Relaxed structures from a DFT study of a Ge dangling bond (backed by two Si and one Ge) near the interface of SiO2 on relaxed Si0.5Ge0.5(001)

They can include metastable forms and reference structures, such as a clean host or a free molecule. Learned potentials proposed many of the starting structures, and made any amorphous part.

A reaction's end (Ge47H4O72Si89), relaxed in r2SCAN:
212
Lattice="11.1006 0 0 0 11.1006 0 0.0499 0.6202 30.3851" pbc="T T T"
O 10.441 5.54 0.124
O 10.955 0.369 0.326
O 5.371 9.188 0.412
O 3.532 10.964 0.448
Ge 6.641 1.162 0.528
Ge 1.684 7.327 0.486
Si 4.696 4.785 0.705
Si 6.617 6.303 0.739
Si 0.964 1.479 0.801
Si 9.929 10.282 0.812
Si 9.523 4.451 0.906
Si 5.853 8.305 1.712
Si 2.71 0.328 1.825
Ge 5.628 2.934 1.921
Si 2.852 5.744 1.881
Ge 0.106 8.572 1.93
Si 8.233 0.166 2.052
Ge 10.976 3.04 2.109
Si 8.196 5.652 2.323
Ge 4.235 7.186 3.232
Ge 4.127 1.592 3.294
Si 1.457 4.386 3.31
Si 6.98 9.744 3.303
Si 1.534 9.901 3.303
Ge 9.732 7.179 3.352
Ge 9.599 1.575 3.462
Si 6.937 4.171 3.552
Ge 5.533 11.182 4.647
Ge 0.038 0.128 4.699
Si 2.788 2.995 4.711
Ge 0.035 5.72 4.721
Ge 5.511 5.681 4.74
Si 2.859 8.536 4.7
Si 8.371 8.526 4.769
Si 8.327 2.923 4.928
Ge 1.434 1.566 6.097
Si 4.115 4.337 6.145
Ge 1.464 7.129 6.096
Ge 6.994 7.08 6.109
Si 4.162 9.882 6.12
Si 9.729 9.887 6.135
Ge 6.933 1.46 6.157
Si 9.737 4.351 6.159
Ge 0.041 2.972 7.52
Ge 5.548 2.952 7.509
Si 2.767 5.697 7.517
Si 8.347 5.689 7.522
Ge 0.041 8.525 7.515
Ge 5.585 8.524 7.494
Si 2.792 11.243 7.494
Si 8.349 11.21 7.529
Ge 4.136 1.548 8.909
Ge 9.712 1.545 8.894
Si 1.43 4.334 8.914
Si 6.988 4.311 8.895
Ge 4.155 7.107 8.879
Ge 9.702 7.106 8.903
Si 1.447 9.888 8.909
Si 6.986 9.868 8.908
Si 2.795 2.978 10.289
Si 8.36 2.956 10.278
Ge 5.561 5.683 10.268
Ge 11.1 5.669 10.294
Si 2.806 8.509 10.286
Si 8.326 8.513 10.283
Ge 0.033 11.245 10.304
Ge 5.583 11.246 10.294
Si 9.686 9.87 11.646
Ge 1.451 1.588 11.702
Ge 7.008 1.575 11.695
Si 4.152 4.334 11.67
Si 9.697 4.301 11.69
Ge 1.438 7.07 11.666
Ge 6.964 7.1 11.674
Si 4.174 9.873 11.665
Si 8.314 5.665 13.035
Ge 11.072 8.475 12.995
Si 2.847 11.257 13.035
Ge 0.032 2.997 13.12
Ge 5.603 3.042 13.064
Si 2.774 5.64 13.083
Ge 5.541 8.502 13.087
Si 8.37 11.235 13.063
Si 1.392 9.878 14.274
Ge 4.258 1.576 14.43
Ge 9.709 6.997 14.416
Si 7.026 9.84 14.421
Ge 9.705 1.57 14.479
Si 6.939 4.443 14.517
Ge 4.074 7.083 14.47
Si 1.454 4.314 14.572
Si 2.625 8.514 15.73
Si 8.322 3.03 15.81
Si 8.385 8.456 15.775
Ge 0.081 11.209 15.778
Ge 5.712 11.236 15.819
Si 2.825 2.86 15.903
Ge 0.053 5.737 15.971
Ge 5.513 5.833 15.966
Ge 3.747 10.247 16.87
Si 2.007 0.839 16.981
Si 10.19 9.401 16.96
Si 0.835 7.752 17.096
Si 7.132 1.558 17.16
Ge 9.817 4.155 17.335
Si 4.22 4.257 17.254
Si 6.951 7.312 17.273
H 10.808 3.085 17.813
O 8.364 0.915 18.072
O 7.628 6.193 18.234
O 6.376 8.457 18.317
H 3.937 9.864 18.331
Si 5.493 2.629 18.419
O 3.271 5.07 18.372
O 9.792 9.831 18.507
O 1.824 0.733 18.643
O 1.058 7.654 18.746
O 4.323 1.55 18.83
Si 8.798 5.459 19.07
Si 8.906 10.993 19.201
O 0.867 5.188 19.532
Si 2.883 1.544 19.567
O 2.215 2.997 19.626
Si 2.35 4.578 19.617
O 9.828 6.608 19.597
O 6.172 3.104 19.816
Si 0.327 6.688 19.821
Si 6.545 9.088 19.801
O 7.581 10.323 19.855
O 9.841 0.666 20.295
O 5.099 9.612 20.343
O 8.106 4.775 20.377
Si 6.668 4.21 20.868
O 5.542 5.372 20.912
O 7.06 7.961 20.866
O 2.957 4.994 21.047
O 3.15 1.021 21.057
O 3.873 7.411 21.095
O 0.663 7.141 21.33
Si 4.171 5.895 21.572
Si 4.304 8.895 21.57
Si 10.397 11.392 21.778
O 3.007 9.721 22.037
O 9.899 9.874 21.995
O 0.897 11.4 22.044
Si 2.496 11.25 22.239
O 6.818 3.473 22.286
Si 6.826 7.943 22.473
O 5.405 8.694 22.767
O 9.725 1.267 22.866
Si 0.523 6.893 22.917
O 6.832 6.433 23.03
O 4.182 5.786 23.186
O 10.995 5.449 23.272
O 7.99 8.679 23.27
Si 9.525 9.1 23.352
O 1.947 7.057 23.645
O 10.597 7.94 23.567
O 3.038 0.64 23.682
Si 6.495 3.05 23.806
O 5.087 2.279 23.926
Si 9.209 1.966 24.222
O 9.7 3.478 24.179
O 7.598 1.973 24.286
Si 3.191 6.322 24.355
Si 10.069 4.986 24.515
Si 7.135 5.915 24.541
O 9.58 10.033 24.632
Si 3.99 1.417 24.739
O 6.534 4.414 24.697
O 8.737 5.879 24.701
O 2.73 5.059 25.234
O 3.931 7.398 25.299
O 3.064 2.473 25.529
O 9.768 1.277 25.578
O 6.506 6.975 25.6
O 4.676 11.532 25.841
O 10.879 5.071 25.903
Si 10.133 10.835 25.878
O 0.639 10.658 26.018
Si 3.138 3.898 26.267
Si 5.171 7.573 26.324
O 5.241 9.132 26.766
O 4.585 4.17 26.931
Si 4.486 10.53 27.115
O 9.453 10.24 27.223
O 2.894 10.293 27.307
Si 1.423 10.914 27.416
O 2.13 3.875 27.504
Si 10.604 5.034 27.487
O 1.359 1.39 27.706
O 4.946 6.684 27.659
O 9.099 5.548 27.816
O 10.792 3.52 28.076
Si 5.143 5.133 28.099
O 0.564 6.053 28.18
Si 1.168 2.868 28.295
O 6.693 4.702 28.252
O 5.006 11.144 28.541
Si 10.14 9.695 28.583
O 0.604 10.159 28.592
O 10.187 8.099 28.752
Si 7.966 5.39 28.957
Si 0.158 7.046 29.397
O 4.399 4.961 29.528
O 7.438 6.789 29.633
H 7.413 2.296 29.676
O 1.581 2.849 29.85
O 9.315 10.325 29.816
O 8.575 4.436 30.137
Si 5.048 11.264 30.181
H 2.764 8.947 30.354

A reaction's end (Ge47H4O72Si89), relaxed in r2SCAN:
212
Lattice="11.1006 0 0 0 11.1006 0 0.0499 0.6202 30.3851" pbc="T T T"
O 10.402 5.519 0.163
O 10.967 0.336 0.324
Ge 1.853 7.56 0.317
O 5.376 9.204 0.415
O 3.525 10.985 0.416
Ge 6.633 1.187 0.536
Si 4.669 4.814 0.703
Si 6.601 6.311 0.747
Si 0.953 1.473 0.804
Si 9.485 4.428 0.929
Si 9.94 10.267 0.871
Si 5.843 8.315 1.72
Si 2.704 0.32 1.812
Si 2.813 5.851 1.787
Ge 5.598 2.956 1.923
Ge 0.127 8.51 1.884
Si 8.223 0.181 2.058
Ge 10.964 3.035 2.113
Si 8.169 5.65 2.337
Ge 4.216 7.19 3.218
Ge 4.109 1.595 3.285
Si 1.455 4.433 3.254
Ge 9.714 7.186 3.34
Si 6.97 9.754 3.305
Si 1.509 9.884 3.276
Ge 9.594 1.576 3.474
Si 6.91 4.173 3.561
Ge 5.519 11.192 4.644
Ge 0.034 0.118 4.693
Si 2.767 3.023 4.676
Ge 0.02 5.725 4.7
Ge 5.486 5.69 4.737
Si 2.847 8.543 4.686
Si 8.36 8.529 4.764
Si 8.314 2.928 4.928
Ge 1.423 1.581 6.075
Si 4.096 4.34 6.135
Ge 1.451 7.132 6.08
Ge 6.978 7.087 6.102
Si 4.147 9.888 6.111
Si 9.719 9.888 6.131
Ge 6.921 1.464 6.155
Si 9.729 4.359 6.15
Si 2.781 0.155 7.48
Ge 0.03 2.977 7.509
Ge 5.534 2.959 7.501
Si 2.751 5.702 7.508
Si 8.336 5.696 7.512
Ge 0.033 8.526 7.508
Ge 5.571 8.531 7.487
Si 8.339 11.212 7.525
Ge 4.126 1.553 8.902
Ge 9.703 1.551 8.886
Si 1.418 4.337 8.907
Si 6.978 4.317 8.887
Ge 4.143 7.111 8.87
Ge 9.693 7.11 8.896
Si 1.439 9.896 8.898
Si 6.975 9.872 8.903
Si 2.786 2.984 10.282
Si 8.352 2.962 10.27
Ge 5.552 5.689 10.26
Ge 11.09 5.673 10.288
Si 2.798 8.517 10.277
Si 8.318 8.517 10.277
Ge 0.025 11.25 10.296
Ge 5.574 11.251 10.288
Si 9.68 9.875 11.639
Ge 1.445 1.591 11.696
Ge 7.001 1.58 11.688
Si 4.145 4.339 11.663
Si 9.69 4.305 11.685
Ge 1.431 7.075 11.658
Ge 6.957 7.104 11.669
Si 4.167 9.877 11.66
Si 8.308 5.669 13.032
Ge 11.067 8.481 12.988
Si 2.841 11.261 13.032
Ge 0.028 3.002 13.114
Ge 5.596 3.047 13.058
Si 2.768 5.645 13.076
Ge 5.536 8.506 13.082
Si 8.364 11.239 13.056
Si 1.387 9.881 14.27
Ge 4.255 1.58 14.427
Ge 9.705 7.005 14.41
Si 7.024 9.844 14.417
Ge 9.701 1.573 14.473
Si 6.934 4.445 14.514
Ge 4.07 7.086 14.465
Si 1.452 4.318 14.566
Si 2.621 8.518 15.726
Si 8.319 3.03 15.805
Si 8.385 8.464 15.773
Ge 0.078 11.214 15.775
Ge 5.712 11.24 15.819
Si 2.823 2.865 15.902
Ge 0.052 5.744 15.962
Ge 5.509 5.837 15.963
Ge 3.745 10.249 16.866
Si 2.005 0.842 16.977
Si 10.19 9.408 16.962
Si 0.834 7.755 17.094
Si 7.136 1.56 17.163
Ge 9.816 4.159 17.322
Si 4.22 4.259 17.253
Si 6.951 7.317 17.266
H 10.807 3.091 17.808
O 8.363 0.926 18.09
O 7.627 6.2 18.232
O 6.379 8.464 18.312
H 3.93 9.865 18.328
Si 5.495 2.63 18.418
O 3.272 5.065 18.38
O 9.802 9.844 18.513
O 1.823 0.734 18.642
O 1.06 7.65 18.746
O 4.323 1.55 18.825
Si 8.799 5.459 19.057
Si 8.911 10.999 19.211
O 0.867 5.182 19.537
Si 2.886 1.54 19.563
O 2.216 2.992 19.641
Si 2.35 4.572 19.621
O 9.829 6.607 19.594
O 6.17 3.09 19.824
Si 0.327 6.683 19.817
Si 6.55 9.089 19.797
O 7.591 10.319 19.867
O 9.842 0.668 20.317
O 5.105 9.612 20.344
O 8.11 4.769 20.363
Si 6.677 4.201 20.863
O 5.548 5.358 20.916
O 7.06 7.954 20.859
O 3.161 1.011 21.052
O 2.957 4.991 21.052
O 3.882 7.404 21.088
O 0.661 7.133 21.33
Si 4.177 5.888 21.569
Si 4.309 8.887 21.564
Si 10.41 11.405 21.795
O 3.011 9.71 22.035
O 9.906 9.893 22.034
O 0.911 11.402 22.058
Si 2.512 11.243 22.235
O 6.854 3.472 22.285
Si 6.827 7.934 22.464
O 5.407 8.685 22.765
O 9.76 1.287 22.894
Si 0.525 6.882 22.914
O 6.839 6.425 23.024
O 4.191 5.785 23.184
O 10.993 5.442 23.279
O 7.991 8.67 23.263
Si 9.524 9.085 23.363
O 1.949 7.04 23.646
O 10.605 7.933 23.569
O 3.067 0.624 23.681
Si 6.519 3.053 23.803
O 5.116 2.27 23.909
O 7.631 1.994 24.305
Si 9.242 1.975 24.254
O 9.767 3.472 24.283
Si 3.195 6.307 24.352
Si 7.136 5.912 24.537
Si 10.09 5.007 24.551
Si 4.028 1.405 24.727
O 6.53 4.414 24.696
O 8.735 5.87 24.702
O 9.555 9.977 24.682
O 2.744 5.029 25.218
O 3.923 7.387 25.302
O 3.095 2.439 25.538
O 9.79 1.242 25.596
O 6.505 6.975 25.591
O 4.734 11.524 25.824
O 10.898 5.175 25.932
Si 10.147 10.804 25.883
O 0.657 10.597 26.008
Si 3.149 3.876 26.264
Si 5.169 7.562 26.321
O 5.251 9.124 26.76
O 4.585 4.161 26.937
Si 4.547 10.542 27.111
O 9.542 10.24 27.275
O 2.934 10.35 27.293
Si 1.476 10.958 27.341
O 2.12 3.836 27.481
Si 10.605 5.083 27.516
O 1.246 1.384 27.69
O 4.941 6.679 27.654
O 9.099 5.591 27.831
O 10.761 3.539 28.044
Si 5.146 5.131 28.102
O 6.701 4.719 28.235
Si 1.124 2.884 28.287
O 0.589 6.024 28.264
O 5.045 11.15 28.536
Si 10.122 9.633 28.639
O 0.708 10.109 28.605
O 10.255 8.068 28.787
Si 7.962 5.408 28.965
H 1.355 9.594 29.293
O 4.402 4.954 29.525
Si 0.23 7.012 29.519
O 7.429 6.805 29.638
H 7.401 2.305 29.674
O 1.549 2.83 29.83
O 9.342 10.321 29.84
O 8.547 4.433 30.136
Si 5.054 11.277 30.188

A reaction's end (Ge47H4O72Si89), relaxed in HSE06:
212
Lattice="11.1006 0 0 0 11.1006 0 0.0499 0.6202 30.3851" pbc="T T T"
O 10.424 5.56 0.151
O 10.947 0.36 0.351
O 5.374 9.183 0.425
Ge 6.645 1.156 0.533
Ge 1.685 7.321 0.504
O 3.541 10.956 0.466
Si 4.7 4.792 0.728
Si 0.96 1.471 0.794
Si 6.619 6.302 0.768
Si 9.929 10.27 0.829
Si 9.52 4.456 0.924
Si 5.853 8.305 1.726
Si 2.709 0.331 1.827
Ge 5.633 2.93 1.927
Si 2.855 5.744 1.9
Ge 0.11 8.567 1.948
Si 8.232 0.161 2.06
Ge 10.985 3.041 2.111
Si 8.196 5.65 2.346
Ge 4.235 7.192 3.243
Ge 4.125 1.596 3.3
Si 1.462 4.384 3.321
Si 6.981 9.742 3.313
Si 1.537 9.907 3.311
Ge 9.733 7.181 3.368
Ge 9.6 1.577 3.463
Si 6.935 4.165 3.562
Ge 5.533 11.183 4.648
Ge 0.039 0.13 4.702
Si 2.789 2.998 4.72
Ge 0.037 5.719 4.728
Ge 5.512 5.682 4.743
Si 2.861 8.543 4.707
Si 8.371 8.529 4.779
Si 8.33 2.922 4.934
Ge 1.435 1.567 6.102
Si 4.115 4.34 6.149
Ge 1.466 7.132 6.1
Ge 6.995 7.079 6.114
Si 4.163 9.887 6.125
Si 9.73 9.891 6.139
Ge 6.934 1.458 6.16
Si 9.737 4.351 6.164
Ge 0.043 2.974 7.523
Ge 5.55 2.955 7.509
Si 2.769 5.699 7.52
Si 8.349 5.689 7.525
Ge 0.042 8.528 7.517
Ge 5.587 8.526 7.495
Si 2.794 11.244 7.498
Si 8.351 11.21 7.532
Ge 9.713 1.548 8.895
Ge 4.137 1.552 8.911
Si 1.433 4.336 8.915
Si 6.99 4.313 8.896
Ge 4.155 7.111 8.88
Ge 9.703 7.109 8.904
Si 1.45 9.89 8.91
Si 6.989 9.87 8.908
Si 2.796 2.983 10.289
Si 8.362 2.96 10.276
Ge 5.563 5.686 10.266
Ge 11.102 5.672 10.292
Si 2.807 8.514 10.286
Si 8.327 8.516 10.283
Ge 0.036 11.248 10.303
Ge 5.585 11.248 10.291
Si 9.687 9.874 11.642
Ge 1.453 1.591 11.702
Ge 7.01 1.578 11.691
Si 4.152 4.339 11.666
Si 9.697 4.305 11.685
Ge 1.441 7.073 11.665
Ge 6.964 7.103 11.674
Si 4.174 9.876 11.661
Si 8.317 5.667 13.031
Ge 11.073 8.48 12.99
Si 2.851 11.258 13.032
Ge 0.032 3.003 13.115
Ge 5.604 3.046 13.056
Si 2.777 5.643 13.079
Ge 5.539 8.506 13.085
Si 8.373 11.237 13.055
Si 1.396 9.881 14.268
Ge 4.26 1.579 14.423
Ge 9.708 7.004 14.41
Si 7.03 9.845 14.412
Ge 9.704 1.574 14.472
Si 6.942 4.444 14.509
Ge 4.072 7.088 14.47
Si 1.456 4.321 14.564
Si 2.617 8.519 15.728
Si 8.322 3.031 15.804
Si 8.385 8.464 15.765
Ge 0.086 11.216 15.763
Ge 5.716 11.242 15.809
Si 2.825 2.865 15.887
Ge 0.051 5.742 15.96
Ge 5.518 5.833 15.956
Si 10.19 9.413 16.947
Ge 3.747 10.256 16.857
Si 2.013 0.849 16.965
Si 0.825 7.758 17.093
Si 7.131 1.565 17.158
Si 4.219 4.256 17.237
Ge 9.825 4.152 17.321
Si 6.958 7.312 17.262
H 10.816 3.078 17.797
O 8.349 0.93 18.087
O 7.652 6.195 18.208
O 6.379 8.447 18.309
H 3.937 9.872 18.319
Si 5.483 2.631 18.405
O 3.275 5.067 18.354
O 9.792 9.856 18.487
O 1.821 0.752 18.624
O 1.036 7.652 18.742
O 4.315 1.547 18.802
Si 8.799 5.447 19.057
Si 8.902 10.999 19.2
O 0.875 5.186 19.513
Si 2.883 1.549 19.55
O 2.228 3.005 19.621
Si 2.359 4.583 19.602
O 9.827 6.583 19.608
O 6.138 3.109 19.807
Si 0.324 6.676 19.819
Si 6.545 9.083 19.789
O 7.586 10.31 19.844
O 9.832 0.661 20.305
O 8.09 4.755 20.346
O 5.099 9.611 20.322
Si 6.657 4.201 20.857
O 5.543 5.369 20.927
O 7.05 7.962 20.86
O 3.154 1.026 21.038
O 2.964 5.009 21.025
O 3.886 7.42 21.099
O 0.662 7.117 21.33
Si 4.171 5.903 21.571
Si 4.31 8.909 21.558
Si 10.408 11.402 21.782
O 3.016 9.736 22.022
O 9.929 9.884 22.015
O 0.908 11.421 22.03
Si 2.505 11.264 22.226
O 6.824 3.459 22.268
Si 6.821 7.961 22.465
O 5.41 8.725 22.754
O 9.743 1.271 22.876
Si 0.513 6.879 22.916
O 6.819 6.457 23.033
O 4.159 5.791 23.182
O 7.991 8.698 23.244
O 10.986 5.439 23.277
Si 9.527 9.097 23.352
O 10.579 7.921 23.554
O 3.045 0.649 23.67
O 1.928 7.05 23.659
Si 6.502 3.045 23.79
O 5.114 2.244 23.912
Si 9.229 1.961 24.236
O 9.758 3.457 24.231
O 7.622 1.998 24.284
Si 3.18 6.323 24.358
Si 10.07 4.984 24.528
Si 7.118 5.912 24.531
Si 4.004 1.411 24.732
O 6.505 4.416 24.668
O 8.716 5.844 24.687
O 9.57 9.996 24.653
O 2.74 5.06 25.243
O 3.927 7.395 25.298
O 3.099 2.484 25.516
O 9.757 1.244 25.586
O 6.498 6.966 25.599
O 4.669 11.523 25.842
O 10.864 5.126 25.917
Si 10.122 10.806 25.89
O 0.626 10.626 26.024
Si 3.147 3.897 26.272
Si 5.166 7.57 26.322
O 5.233 9.128 26.762
O 4.579 4.175 26.961
Si 4.48 10.524 27.118
O 9.446 10.226 27.241
O 2.888 10.294 27.308
Si 1.415 10.903 27.412
O 2.121 3.856 27.49
Si 10.594 5.04 27.498
O 1.34 1.381 27.676
O 4.947 6.688 27.659
O 9.094 5.548 27.843
O 10.782 3.513 28.046
Si 5.14 5.145 28.119
O 0.56 6.032 28.215
Si 1.152 2.854 28.273
O 6.687 4.709 28.278
O 4.999 11.128 28.547
Si 10.144 9.688 28.595
O 0.603 10.163 28.598
O 10.204 8.095 28.754
Si 7.962 5.392 28.982
Si 0.156 7.04 29.417
O 4.399 4.992 29.549
H 7.419 2.293 29.681
O 7.434 6.786 29.662
O 1.555 2.824 29.828
O 9.323 10.309 29.832
O 8.574 4.439 30.158
Si 5.048 11.253 30.187
H 2.766 8.936 30.361

A reaction's end (Ge47H4O72Si89), relaxed in HSE06:
212
Lattice="11.1006 0 0 0 11.1006 0 0.0499 0.6202 30.3851" pbc="T T T"
O 10.399 5.534 0.186
O 10.962 0.325 0.349
Ge 1.883 7.551 0.339
O 5.383 9.199 0.428
O 3.537 10.978 0.433
Ge 6.641 1.179 0.541
Si 4.673 4.819 0.731
Si 0.951 1.464 0.802
Si 6.602 6.309 0.778
Si 9.488 4.436 0.945
Si 9.943 10.253 0.892
Si 5.841 8.313 1.735
Si 2.706 0.319 1.816
Si 2.812 5.838 1.814
Ge 5.607 2.949 1.929
Ge 0.139 8.496 1.895
Si 8.225 0.173 2.07
Ge 10.973 3.035 2.118
Si 8.174 5.648 2.36
Ge 4.215 7.19 3.229
Ge 4.11 1.596 3.292
Si 1.461 4.424 3.272
Si 6.972 9.749 3.317
Si 1.513 9.885 3.282
Ge 9.72 7.187 3.354
Ge 9.597 1.576 3.478
Si 6.913 4.165 3.572
Ge 5.521 11.19 4.647
Ge 0.037 0.117 4.695
Si 2.771 3.019 4.689
Ge 0.023 5.721 4.709
Ge 5.49 5.689 4.74
Si 2.85 8.548 4.693
Si 8.363 8.53 4.775
Si 8.319 2.926 4.936
Ge 1.426 1.577 6.081
Si 4.099 4.342 6.14
Ge 1.455 7.133 6.085
Ge 6.982 7.083 6.107
Si 4.149 9.89 6.117
Si 9.722 9.891 6.136
Ge 6.924 1.461 6.16
Si 9.731 4.358 6.156
Si 2.783 0.154 7.485
Ge 0.034 2.976 7.512
Ge 5.537 2.96 7.502
Si 2.755 5.702 7.511
Si 8.34 5.694 7.516
Ge 0.036 8.527 7.51
Ge 5.574 8.531 7.488
Si 8.342 11.211 7.529
Ge 4.128 1.555 8.904
Ge 9.706 1.552 8.888
Si 1.422 4.338 8.908
Si 6.982 4.317 8.887
Ge 4.144 7.113 8.872
Ge 9.695 7.111 8.898
Si 1.443 9.896 8.899
Si 6.979 9.871 8.903
Si 2.788 2.986 10.282
Si 8.354 2.965 10.269
Ge 5.555 5.691 10.258
Ge 11.094 5.674 10.286
Si 2.8 8.519 10.277
Si 8.319 8.519 10.277
Ge 0.029 11.251 10.295
Ge 5.577 11.251 10.285
Si 9.681 9.877 11.634
Ge 1.448 1.593 11.697
Ge 7.004 1.581 11.684
Si 4.146 4.342 11.659
Si 9.691 4.308 11.681
Ge 1.434 7.077 11.657
Ge 6.958 7.105 11.669
Si 4.168 9.879 11.656
Si 8.311 5.67 13.028
Ge 11.068 8.484 12.983
Si 8.368 11.241 13.048
Si 2.846 11.261 13.028
Ge 0.028 3.006 13.109
Ge 5.598 3.05 13.05
Si 2.772 5.647 13.072
Ge 5.535 8.509 13.08
Si 1.391 9.882 14.264
Ge 4.258 1.582 14.42
Ge 9.705 7.01 14.405
Si 7.028 9.849 14.408
Ge 9.701 1.575 14.465
Si 6.938 4.444 14.505
Ge 4.067 7.091 14.464
Si 1.453 4.325 14.558
Si 2.614 8.521 15.724
Si 8.32 3.03 15.797
Si 8.386 8.471 15.764
Ge 0.083 11.219 15.759
Ge 5.717 11.246 15.808
Si 2.823 2.869 15.884
Ge 0.05 5.748 15.953
Ge 5.515 5.837 15.951
Ge 3.746 10.258 16.851
Si 2.011 0.851 16.961
Si 10.191 9.418 16.95
Si 0.824 7.76 17.092
Si 7.136 1.567 17.16
Si 4.22 4.257 17.232
Ge 9.825 4.155 17.308
Si 6.957 7.316 17.253
H 10.814 3.084 17.793
O 8.349 0.941 18.106
O 7.652 6.202 18.205
O 6.379 8.452 18.304
H 3.932 9.872 18.314
Si 5.485 2.632 18.401
O 3.278 5.062 18.358
O 9.801 9.868 18.493
O 1.823 0.75 18.623
O 1.039 7.647 18.743
O 4.319 1.546 18.796
Si 8.801 5.447 19.044
Si 8.906 11.005 19.209
Si 2.889 1.545 19.545
O 0.876 5.177 19.511
O 2.232 2.998 19.631
Si 2.361 4.576 19.601
O 9.829 6.58 19.605
O 6.13 3.104 19.813
Si 0.325 6.667 19.813
Si 6.547 9.083 19.783
O 7.594 10.305 19.854
O 9.83 0.662 20.328
O 8.091 4.752 20.333
O 5.102 9.612 20.321
Si 6.662 4.199 20.849
O 5.548 5.366 20.932
O 7.045 7.955 20.852
O 3.169 1.02 21.034
O 2.963 5.006 21.026
O 3.886 7.417 21.09
O 0.662 7.096 21.33
Si 4.172 5.9 21.565
Si 4.31 8.904 21.55
Si 10.421 11.418 21.801
O 3.015 9.73 22.02
O 0.923 11.435 22.042
O 9.946 9.906 22.06
Si 2.519 11.262 22.222
O 6.85 3.463 22.265
Si 6.818 7.956 22.455
O 5.406 8.716 22.75
O 9.774 1.296 22.904
Si 0.51 6.857 22.914
O 6.83 6.457 23.031
O 4.162 5.795 23.177
O 7.984 8.708 23.228
O 10.985 5.419 23.29
Si 9.522 9.079 23.36
O 10.569 7.897 23.544
O 3.07 0.637 23.67
O 1.921 7.033 23.667
Si 6.52 3.054 23.784
O 5.138 2.24 23.896
O 7.65 2.027 24.299
Si 9.255 1.972 24.268
O 9.827 3.447 24.349
Si 3.18 6.309 24.356
Si 7.119 5.912 24.529
Si 10.09 4.999 24.569
Si 4.04 1.402 24.72
O 6.493 4.421 24.664
O 8.714 5.827 24.691
O 9.55 9.921 24.707
O 2.756 5.031 25.231
O 3.919 7.387 25.299
O 3.127 2.451 25.53
O 9.759 1.2 25.601
O 6.497 6.97 25.593
O 4.726 11.517 25.825
O 10.881 5.227 25.949
Si 10.128 10.771 25.894
O 0.639 10.576 26.013
Si 3.161 3.878 26.272
Si 5.162 7.56 26.319
O 5.237 9.121 26.758
O 4.582 4.165 26.969
Si 4.54 10.539 27.114
O 9.531 10.221 27.292
O 2.924 10.36 27.292
Si 1.466 10.962 27.329
O 2.117 3.822 27.473
Si 10.598 5.099 27.531
O 1.224 1.385 27.662
O 4.939 6.683 27.653
O 9.095 5.601 27.859
O 10.755 3.545 28.024
Si 5.145 5.143 28.124
Si 1.109 2.88 28.272
O 6.699 4.73 28.26
O 0.588 6.016 28.293
O 5.037 11.135 28.542
O 0.699 10.121 28.605
Si 10.114 9.626 28.655
O 10.277 8.068 28.805
Si 7.959 5.415 28.992
H 1.328 9.632 29.266
O 4.407 4.983 29.548
Si 0.244 7.01 29.545
H 7.413 2.301 29.681
O 7.423 6.805 29.67
O 1.526 2.805 29.813
O 9.345 10.314 29.858
O 8.55 4.439 30.157
Si 5.058 11.266 30.195
